Computed values

1. clean AlN(10-10), reaction B(C2H5)3(g) → B(C2H5)2* + C2H5* (dissociative adsorption; B(C2H5)2 goes to the N atom and C2H5 to the Al atom) at two bonded surface atoms (bare Al and bare N), 1.23 nm² cell: r2SCAN+rVV10 d(B–N) of the new bond in the product 1.47 Å, d(C–Al) of the new bond in the product 2.01 Å
2. β-Si3N4(0001) with respective NH2 and NH surface densities of 6.0 and 6.0 nm⁻², reaction Si-N-H* + BCl3 → Si-N-BCl2* + HCl (next cycle's ligand exchange; following N-H* + SiCl4 → N-SiCl3* + HCl and then N-SiCl3* + NH3 → N-SiCl2(NH2)* + HCl and then N-SiCl2(NH2)* + NH3 → N-SiCl(NH2)2* + HCl and then N-SiCl(NH2)2* + NH3 → N-Si(NH2)3* + HCl; the grafted Si is bonded to one NH of the surface), simulation cell of area 1.50 nm²: r2SCAN+rVV10 d(B–N) of the new bond in the product 1.38 Å